DFT results

[Boltzmann equation in r²SCAN] Cs₅Te₃ (I4/m): mean phonon Γ/ω at 300 K (r2SCAN BTE) = 7.66 %
[Boltzmann equation in r²SCAN] tetragonal yttrium pyrogermanate, temperature: 300: mean phonon Γ/ω at 300 K (r2SCAN BTE) = 1.90 %, off-diagonal fraction κ_OD/κ_L at 300 K (BTE, r2SCAN) = 14.00 %
[Boltzmann equation in r²SCAN] Cu2InS3 (Cc), temperature: 300: mean phonon Γ/ω at 300 K (r2SCAN BTE) = 1.33 %, off-diagonal fraction κ_OD/κ_L at 300 K (BTE, r2SCAN) = 1.07 %
[Boltzmann equation in r²SCAN] RbGaI3 (P21/c): mean phonon Γ/ω at 300 K (r2SCAN BTE) = 11.13 %
[Boltzmann equation in r²SCAN] CdCu₂Cl₄ (P4̄2m): mean phonon Γ/ω at 300 K (r2SCAN BTE) = 24.61 %
[Boltzmann equation in r²SCAN] BaH₂O (P4/nmm): mean phonon Γ/ω at 300 K (r2SCAN BTE) = 27.30 %
[Boltzmann equation in r²SCAN+rVV10] ZrSnTe4 (Cmc21): mean phonon Γ/ω at 300 K (r2SCAN BTE) = 1.70 %
[Boltzmann equation in r²SCAN] SnLa₂O₅ (Pnma), temperature: 300: mean phonon Γ/ω at 300 K (r2SCAN BTE) = 9.04 %
[Boltzmann equation in r²SCAN] Hg₄Se₃S (R3m): mean phonon Γ/ω at 300 K (r2SCAN BTE) = 14.90 %
[Boltzmann equation in r²SCAN] YLiS₂ (R3̄m), temperature: 300: mean phonon Γ/ω at 300 K (r2SCAN BTE) = 12.30 %
[Boltzmann equation in r²SCAN] pyrophanite (MnTiO3) (R-3), temperature: 300: mean phonon Γ/ω at 300 K (r2SCAN BTE) = 2.55 %, off-diagonal fraction κ_OD/κ_L at 300 K (BTE, r2SCAN) = 6.26 %
[Boltzmann equation in r²SCAN] Sc₂GeTe₄ (C2/m): mean phonon Γ/ω at 300 K (r2SCAN BTE) = 8.58 %